Q: What does r2SCAN meta-GGA give for Ti4InSiN2 [P-6m2]?
A: The phonon resistivity ρ_ph perpendicular to c at room temperature is 30.84 μΩ·cm, the phonon resistivity ρ_ph parallel to c at room temperature is 78.06 μΩ·cm, the electron-phonon coupling constant λ is 0.604 and the mean free path of electrons at room temperature is 4.096 nm.